DFT results

harmonic transition-state theory on RPBE//rev-vdW-DF2 run on elementary step *NH → *H + *N on Ru(0001) finished: base-10 logarithm of the forward reaction rate constant in s⁻¹ at 200 °C = 3.2, base-10 logarithm of the forward reaction rate constant in s⁻¹ at 300 °C = 5.0, base-10 logarithm of the forward reaction rate constant in s⁻¹ at 400 °C = 6.3, log10 of the reverse rate constant in s⁻¹ at 300 °C, per site at unit coverages = 2.6
harmonic transition-state theory on optB88-vdW//rev-vdW-DF2 run on dissociation of adsorbed MoF6 into adsorbed MoF5 and F on Zn-precovered Mo(110) (14.3 Zn atoms per nm²), 1.12 nm² cell (remark: the same calculation in rev-vdW-DF2 missed its lab check on clean surfaces' barriers; DFT didn't follow the whole path; may be too fast, as any rise to the separated fragments isn't counted) finished: base-10 logarithm of the forward reaction rate constant in s⁻¹ at 200 °C = 3.4, base-10 logarithm of the forward reaction rate constant in s⁻¹ at 300 °C = 4.9, base-10 logarithm of the forward reaction rate constant in s⁻¹ at 400 °C = 5.9, common logarithm of the reaction probability per molecule striking the surface from the gas at 300 °C = 0.0
harmonic transition-state theory on rev-vdW-DF2 run on the reaction CNC(CH3)NC* + O* → CNC(CH2)NC* + OH* on Rh(111) (remark: this method missed its lab check on barriers) finished: common logarithm of the rate constant of the forward reaction in s⁻¹ per site, at 200 °C and unit coverages = -2.9, common logarithm of the rate constant of the forward reaction in s⁻¹ per site, at 300 °C and unit coverages = -0.2, common logarithm of the rate constant of the forward reaction in s⁻¹ per site, at 400 °C and unit coverages = 1.6, log10 of the reverse rate constant in s⁻¹ at 300 °C, per site at unit coverages = 8.5